Simulation summary

O vacancy in the vicinity of the a-InGaZn₄O₇/a-HfO₂ interface, z = 1.0 Å into a-HfO₂ (z = 0 at interface 1), bonding neighbors: 2 Hf, 1 Zn by HSE06 hybrid DFT (remark: one site in one model; shallow levels aren't counted; the defect moves or rebonds away from this site; a lower structure may be missing) => stable charge across the gap of amorphous InGaZn4O7 2 e
Al on Zn's site near the interface of amorphous Al2O3 on amorphous InGaZn4O7, 6.7 Å into the amorphous InGaZn4O7 from interface 1 by HSE06 hybrid DFT (remark: one site in one model; shallow levels aren't counted) => stable charge across the gap of amorphous InGaZn4O7 1 e